Computed values

| formula | space group | theory | incompressibility [GPa] |
|---|---|---|---|
| ordered TaSi₀.₅Ge₀.₅ | P2/m, No. 10 | PET-OMAD-S (machine-learned potential) | 175 |
| Cu₄Mg₃S₅Se₂ | R3m, No. 160 | MACE-MPA-0 (machine-learned potential) | 56 |
| BaSrTa2O6 | P4/mmm | vdW-DF2 | 165 |
| SnNiLuLi | F-43m, No. 216 | DFT-PBEsol | 95 |